Simulation summary

| crystal | symmetry | system | functional | remark | atomic volume [Å³ per atom] |
|---|---|---|---|---|---|
| ordered In<sub>0.5</sub>Ga<sub>0.5</sub>P | P3m1 | - | PW91 | - | 24 |
| BaSrTi2O6 | Pm | - | rigid-ion Morse (force field) | doubtful | 12 |
| AgInBr<sub>2</sub> | P-3m1 | +1.5% (0001) biaxial strain | optB88-vdW | - | 30 |
| ZrNbF6 | Fm-3m | - | GGA-PBE | - | 18 |